trigonal Ba₅W₄O₁₅(01-11) (P-3m1) by PET-MAD => E_ads(H₂, molecular) (MLIP energies and geometries) -0.19 eV
IrN4F2 (I41/a), (110) surface by PET-MAD => E_ads(H₂, molecular) (MLIP energies and geometries) -0.20 eV